{"compound": "MgGeO3", "space_group": "#12", "method": "PET-MAD-S 1.6 (machine-learned potential)", "lowest optical phonon frequency at Γ (imaginary shown as negative) [cm⁻¹]": 108.1, "average lattice thermal conductivity at 300 K [W/(m K)]": 21.01, "mean phonon thermal conductivity κ_ph at 300 K, excluding phonon-isotope scattering [W/(m K)]": 21.86}